Simulation summary

When ordered ScSb0.5As0.5 [No. 166] is calculated with DFT (PBEsol), the elastic stiffness c13 is 62.85 GPa, the elastic stiffness c33 is 122.9 GPa, the elastic stiffness c44 is 64.36 GPa, the ν_VRH is 0.269, the longitudinal sound speed in the polycrystalline material is 5.112 km/s and the shear sound speed (polycrystalline) is 2.873 km/s.
We ran HSE06 hybrid DFT on Li2HgSiS2Se2 [No. 42] and found that its theoretical energy gap is 2.3 eV.
When B3Sb2As [No. 156] is calculated with LDA (VWN), the theoretical minimum direct band gap is 0.993 eV.
We ran DFT (PBEsol) on BaSr2Ti3O9 [P4/mmm] and found that its theoretical energy gap is 1.8 eV.
When Mn5PtNi2 [I4/mmm] is calculated with PBEsol+DMFT, the long-time d-shell moment in the paramagnet (maximum over sites) is 2.603 μ_B and the maximum instantaneous local moment of a d shell is 3.061 μ_B.
When Ti4MoAl3 [No. 123] is calculated with r2SCAN meta-GGA, the ρ_calc is 4.774 g/cm^3, the average nearest-neighbor distance is 2.742 angstrom, the lattice parameter along the a axis is 3.272 angstrom, the unit-cell parameter c is 11.97 angstrom and the Al-site bond length averaged over the 8 nearest neighbours is 2.767 angstrom.
When Nb3Zr2W3 [Immm] is calculated with HSE06 hybrid DFT, the DOS within ~0.2 eV of EF is 0.770 states/eV per atom.
When Hf4CN3 [No. 15] is calculated with LAK (remark: doubtful: it includes the strain energy of another functional's geometry), the E_f is -1.7 eV/atom.
When ZrPd5In [No. 123] is calculated with DFT (PBEsol) (remark: without LO-TO splitting), the highest-frequency Γ mode without LO–TO splitting is 215 cm^-1.
We ran r2SCAN meta-GGA on Rb3RhO4 [No. 139] (-2% [100] uniaxial strain) and found that its unit-cell parameter c is 7.361 angstrom, its ρ_calc is 4.508 g/cm^3, its average nearest-neighbor distance is 2.240 angstrom, its min. O–1NN distance is 1.852 angstrom, its maximum first-shell O–neighbour separation r_max is 1.852 angstrom and its average strain perpendicular to the loading direction is 0.687 %.
When PdAu2 [C2/m] is calculated with r2SCAN meta-GGA, the lattice parameter along the a axis is 8.933 angstrom, the lattice parameter b is 4.072 angstrom, the unit-cell parameter c is 5.747 angstrom, the ρ_calc is 16.63 g/cm^3, the average nearest-neighbor distance is 2.836 angstrom and the interaxial angle β in the conventional cell is 107.1 °.
When FeNi2Au [No. 166] (-1.5% (0001) biaxial strain) is calculated with r2SCAN meta-GGA, the lattice parameter along the a axis is 2.671 angstrom, the unit-cell parameter c is 24.99 angstrom, the ρ_calc is 11.95 g/cm^3, the average nearest-neighbor distance is 2.496 angstrom, the min. Au–1NN distance is 2.671 angstrom and the maximum first-shell Au–neighbour separation r_max is 2.749 angstrom.
We ran optB86b-vdW on Ni3PtAg5 [No. 44] (NM calculation) (remark: doubtful: it includes the strain energy of another functional's geometry) and found that its E − E(FM start) is 3.42 meV per Ni atom.
When SrAuO2 [No. 12] (-1% [010] uniaxial strain) is calculated with GW (G0W0@LDA), the theoretical minimum direct band gap is 3.238 eV.
When PbBiPO6 [No. 149] is calculated with DFT-LDA, the volume per atom is 13 Å3/atom.
When C14H24Pb2 [No. 12] is calculated with GW (G0W0@r²SCAN), the theoretical energy gap is 6.8 eV.